## Mn2Fe3Ni2 (space group I4mm, no. 107), (110)-plane biaxial strain: -3%, cell clamped out of plane
PBEsol results
remark: doubtful
average nearest-neighbor distance ⟨dNN⟩: 2.374 Å
min. Ni–1NN distance: 2.395 Å
longest Ni–X distance (X = first-shell neighbor): 2.453 Å

## B2ClBr5 (space group Pm, no. 6)
r2SCAN+D3(BJ) results
cell volume per atom: 30 Å³ per atom

## CsAs4N3O6 (space group P6/mmm)
r2SCAN+D3(BJ) results
harmonic average of the effective mass of holes over crystal directions: 2.283 m_0
50th-percentile optical transition energy: 7.989 eV

## FePt6Pd (space group P4/mmm, no. 123)
r2SCAN-L results
remark: doubtful: it includes the strain energy of another functional's geometry
formation energy from the elements: -0.1 eV/atom

## cubic double perovskite strontium aluminum tantalate
r2SCAN0 results
calculated minimum direct band gap: 6.243 eV
50th-percentile optical transition energy: 12.42 eV

## calcite-type FeBO3 (space group R-3c)
PBEsol results
magnetic moment: 0.0 μB/atom

## Cd4Zn4Se7Te (space group P3m1), +6.75% shear strain between [11-20] and [0001]
PBEsol results
energy relative to the unstrained structure: 5.513 meV per atom
shear stress component: 1.013 GPa

## C11H7N (space group P21, no. 4)
r2SCAN+D3(BJ) results
remark: doubtful: the cell isn't fully relaxed
calculated minimum direct band gap: 2.828 eV